First-principles data

According to r2SCAN, Cu substituting for Ni at the Σ3 (112)[1-10] symmetric tilt grain boundary in CsCl-type NiAl (2.49 solute atoms per nm²) has a shortest Cu–Ni interatomic distance of 2.48 Å, a shortest Cu–Al interatomic distance of 2.48 Å and an expansion normal to the boundary relative to the clean boundary of 0.02 Å.